DFT results

Mg2SnSiN4 (space group I-4) by r2SCAN → hole effective mass (harmonic mean over directions) 1.098 m₀, shear modulus (VRH average) 84.00 GPa, isotropic Young's modulus in the Voigt–Reuss–Hill (VRH) scheme 214.1 GPa, elastic stiffness c11 237.8 GPa, elastic stiffness c12 104.4 GPa